{"formula": "Ca on 3-plane Si on GaAs(110)", "xc": "DFT-PBEsol", "log₁₀ of the areal density of midgap states [per eV and cm²]": 13.42, "ideal work of separation [J/m²]": 2.69}
{"formula": "Ti/BeTe(2 ML)/GaAs(110)", "xc": "DFT-PBEsol", "log₁₀ of the areal density of midgap states [per eV and cm²]": 13.54, "ideal work of separation [J/m²]": 0.877}
{"formula": "Ag/MgS(3 ML)/GaP(110)", "xc": "DFT-PBEsol", "log₁₀ of the areal density of midgap states [per eV and cm²]": 12.41, "ideal work of separation [J/m²]": 1.23}
{"formula": "Pt/MgS(2 ML)/InP(110)", "xc": "DFT-PBEsol", "log₁₀ of the areal density of midgap states [per eV and cm²]": 13.22, "ideal work of separation [J/m²]": 1.32, "pinning factor S": 0.48}